DFT results

According to r2SCAN shifted to the HSE06 gap + SOC, Rb2BePo2 [Ibam] has a na(589 nm) of 2.59, a refractive index at 589 nm for light polarized along b of 2.65 and a refractive index along the c axis at 589 nm of 2.76.

According to r2SCAN+rVV10, Sb2SiTe4 [R-3m] has a B/G of 1.35, a longitudinal speed of sound of 3.31 km/s, a transverse elastic wave velocity vt of 2.02 km/s, a vm of 2.24 km/s, a Debye temperature θD of 213 K and a κL,min of 0.42 W/(m·K).

At the r2SCAN shifted to the HSE06 gap level, YZn3As3 [Pnma] shows a calculated absorption edge offset above Eg of 0.53 eV, a direct optical absorption onset E_onset at 10 μm⁻¹ of 1.73 eV, an absorption coefficient at 589 nm from direct transitions of 19 per μm and an ideal PCE at 0.5 μm absorber thickness (direct transitions only) of 12.7 %.

At the DFT-r2SCAN level, Ta3WCr8 [P3m1] shows a formation enthalpy of 0.12 eV atom⁻¹.

According to DFT-r2SCAN, Sr4Nb5O15 [C2/m] (remark: metallic, and in good metals electrons carry most of the heat) has a B/G of 1.91, a longitudinal speed of sound of 7.82 km/s, a transverse elastic wave velocity vt of 4.34 km/s, a vm of 4.83 km/s, a Debye temperature θD of 606 K and a κL,min of 1.6 W/(m·K).

According to DFT-r2SCAN, Ti8RhCu3 [P4/mmm] has an orbital-resolved DOS at EF for Ti 3d (eV⁻¹ per Ti atom) of 0.40, an orbital-resolved DOS at EF for Rh 4d (eV⁻¹ per Rh atom) of 0.18 and an orbital-resolved DOS at EF for Cu 3d (eV⁻¹ per Cu atom) of 0.062.

At the DFT-r2SCAN level, Cr2GaC [R3m] (remark: metallic, and in good metals electrons carry most of the heat) shows a B/G of 1.33, a longitudinal speed of sound of 6.52 km/s, a transverse elastic wave velocity vt of 3.99 km/s, a vm of 4.41 km/s, a Debye temperature θD of 583 K and a κL,min of 1.6 W/(m·K).

According to DFT-r2SCAN, CaPt2AlGe [P4/nmm] has a bulk modulus of 112 GPa.